Computed values

Formula; Theory; Remark; Thermochemical threshold at 0 K [eV]
gas-phase dissociative electron attachment e⁻ + TiF4(NHMe2) → TiF4⁻ + HNMe2; B2GP-PLYP-D3(BJ)//ωB97X-D3(BJ); not checked against measurements; -0.62